Compound	Space group	Functional	Formation energy [eV per atom]
Mg6Zn2Al	Immm	DFT (r2SCAN)	0.0
Sr2AgNpO6	C2/m	DFT (r2SCAN)	-2.6
NaAuIn2	Cmcm	DFT (r2SCAN)	-0.4
MgCrSnCl6	Cc	r2SCAN+U+rVV10	-1.5
LaPdSb	P63/mmc	r2SCAN+rVV10	-1.3
Ta2Be17	R-3m	DFT (r2SCAN)	-0.2
Y2Rh2Pd	P4/mbm	DFT (r2SCAN)	-0.8
Li6IrO6	R-3	DFT (r2SCAN)	-1.8